Q: What does PET-OMat-S (machine-learned potential) give for a neutral Al vacancy (6-fold site) in Pt2Al3 (P-3m1) (30-atom cell, Al-rich)?
A: The E_f is 2.05 eV.

Q: What does LAK give for rock-salt CaTe (Fm-3m)?
A: The calculated minimum direct band gap is 3.149 eV.

Q: What does DFT-PBEsol give for a (1 0 0)-oriented orthorhombic GeSc₂Se₂Te₂ surface (Imm2) (11.2 Å film)?
A: The ionisation energy is 4.61 eV.

Task: estimate the PW91 result for a (0 1 0)-oriented monoclinic InGaPAs surface (Cm) (10.3 Å film).
Answer: electron affinity χ 3.98 eV

Q: What does DFT-r2SCAN give for a (112̄0)-oriented trigonal InAlP₂ surface (P3m1) (18.0 Å film)?
A: The ionisation energy is 5.45 eV.

Task: estimate the PET-OMAD-S (machine-learned potential) result for a (1 0 1)-oriented tetragonal Mg₂Zn surface (I4/mmm) (12.4 Å film).
Answer: specific surface energy 0.89 J/m^2

Task: estimate the PET-OMat-S (machine-learned potential) result for orthorhombic TaW₃Mo (Fmm2).
Answer: K0 264 GPa

Q: What does PET-OMat-S (machine-learned potential) give for the (110) surface of NaCr2S4 (P2/m) (11.9 Å film)?
A: The specific surface energy is 0.36 J/m^2.

Q: What does DFT-PBEsol give for monoclinic GaPN₂O (Cm)?
A: The calculated minimum direct band gap is 3.860 eV.

Task: estimate the PBE+D4 result for a neutral O interstitial in Te11Se (P1) (36-atom cell, Te-rich) (remark: doubtful: it includes the strain energy of another functional's geometry).
Answer: E_f -0.03 eV

Q: What does DFT (LDA) give for the (100) surface of HfO2 (P42/nmc) (5.3 Å film)?
A: The calculated bandgap energy is 2.46 eV.
As measured, bulk HfO2 (amorphous) has a band gap of 5.7 eV (electron energy loss spectroscopy).

Task: estimate the HSE06@PBE result for trigonal Ga₈Se₇S (P3m1).
Answer: calculated maximum gap around the Fermi energy 1.541 eV and calculated E_LUMO − E_HOMO 1.541 eV